Compound & Symmetry & Case & Functional & Remark & Surface energy [J m-2] \\
\hline
Sr$_2$Au$_2$Bi & Cmmm & (110)-oriented surface, 4.5 Å thick film & PET-OMat-S (machine-learned potential) & - & 0.62 \\
Mg$_7$Pd$_2$Ag & P3m1 & (11$\bar{2}$0)-oriented surface, 6.9 Å thick film & HSE06 & doubtful: it includes the strain energy of another functional's geometry & 0.80 \\
GaAl$_4$N$_5$ & I$\bar{4}$ & (100)-oriented surface, 3.5 Å thick film & rSCAN & doubtful: it includes the strain energy of another functional's geometry & 3.73 \\
Zr$_2$CrZn & P4/mmm & (110)-oriented surface, 9.2 Å thick film & BEEF-vdW & doubtful: it includes the strain energy of another functional's geometry & 1.75 \\
Ti4RhCo & P4/mmm & (110) surface, 8.5 Å film & PBEsol & - & 2.26 \\
In$_5$P$_2$AsSb$_2$ & Imm2 & (100)-oriented surface, 4.4 Å thick film & r²SCAN & - & 0.44 \\
Ba$_2$CuZn & P6$_3$/mmc & (10$\bar{1}$0)-oriented surface, 11.5 Å thick film & SevenNet-l3i5 (machine-learned potential) & - & 0.33 \\
MnFeSi$_2$ & P2$_1$ & (100)-oriented surface, 8.9 Å thick film & HSE06 & doubtful: it includes the strain energy of another functional's geometry & 1.32 \\
MgRuGa & I4mm & (110)-oriented surface, 13.5 Å thick film & PBEsol & - & 1.61 \\
Ta$_3$Al$_2$C & P4$_1$32 & (001)-oriented surface, 8.8 Å thick film & WC & doubtful: it includes the strain energy of another functional's geometry & 3.04 \\
MgZn$_2$O$_3$ & P$\bar{3}$m1 & (10$\bar{1}$0)-oriented surface, 10.4 Å thick film & HSE12 & doubtful: it includes the strain energy of another functional's geometry & 2.53 \\
Ti$_4$CoGe$_3$ & I4/mcm & (101)-oriented surface, 4.4 Å thick film & r²SCAN & - & 1.73 \\
Ti$_5$In$_6$ & Immm & (001)-oriented surface, 19.8 Å thick film & WC & doubtful: it includes the strain energy of another functional's geometry & 1.47 \\
Sc$_5$Pd$_4$Au & P4/mmm & (110)-oriented surface, 9.2 Å thick film & r²SCAN+SOC & doubtful: it includes the strain energy of another functional's geometry & 1.23 \\
CoSn$_4$ & Ccce & (010)-oriented surface, 11.5 Å thick film & PET-OMat-S (machine-learned potential) & - & 0.44 \\
AuAl & P63/mcm & (0001) surface, 7.1 Å film & optB88-vdW & doubtful: it includes the strain energy of another functional's geometry & 1.03 \\
YSc$_2$Pd$_4$In & R$\bar{3}$m & (10$\bar{1}$0)-oriented surface, 6.7 Å thick film & MACE-MPA-0 (machine-learned potential) & - & 1.10 \\
MgLaIrGe$_2$ & I$\bar{4}$m2 & (100)-oriented surface, 6.2 Å thick film & BEEF-vdW & doubtful: it includes the strain energy of another functional's geometry & 1.29 \\
ScAgGe & P$\bar{6}$m2 & (11$\bar{2}$0)-oriented surface, 4.3 Å thick film & r²SCAN+SOC & doubtful: it includes the strain energy of another functional's geometry & 1.17 \\
TiTa2NbMo4 & R-3m & (11-20) surface, 4.5 Å film & MACE-MPA-0 (machine-learned potential) & - & 2.34 \\
RbLiPbCl6 & P312 & (11-20) surface, 9.9 Å film & HSE06 & - & 0.19 \\
Pt$_3$Ge$_2$Si$_2$ & C2/m & (001)-oriented surface, 5.0 Å thick film & r²SCAN+SOC & doubtful: it includes the strain energy of another functional's geometry & 1.10 \\
Ag$_3$Al & P$\bar{6}$m2 & (11$\bar{2}$0)-oriented surface, 7.2 Å thick film & PBEsol & - & 1.19 \\
VWAsP & Pmn21 & (010) surface, 5.7 Å film & SevenNet-0 (machine-learned potential) & - & 1.54 \\
Ti$_2$V$_2$Mn & I4/mmm & (110)-oriented surface, 6.4 Å thick film & PBEsol & - & 2.55 \\
BaSrAl$_2$ & Cmcm & (110)-oriented surface, 8.8 Å thick film & LDA & - & 0.83 \\
Cu$_2$CdSiS$_4$ & I$\bar{4}$2m & (100)-oriented surface, 13.5 Å thick film & r²SCAN+SOC & - & 0.92 \\
Heusler VRu$_2$Ga & - & (110)-oriented surface, 8.4 Å thick film & PET-MAD-S 1.6 (machine-learned potential) & - & 2.48 \\
tetragonal FeSi$_2$ & - & (110)-oriented surface, 9.5 Å thick film & LDA & doubtful: it includes the strain energy of another functional's geometry & 2.10 \\
Mg4AlSn & P4/mmm & (101) surface, 15.4 Å film & MS-B86bl & doubtful: it includes the strain energy of another functional's geometry & 0.54 \\
IrNi$_5$ & P$\bar{6}$2m & (10$\bar{1}$0)-oriented surface, 11.3 Å thick film & r²SCAN & doubtful: it includes the strain energy of another functional's geometry & 2.27 \\
IrPdZnSn & I$\bar{4}$m2 & (100)-oriented surface, 10.3 Å thick film & PBEsol & - & 1.35 \\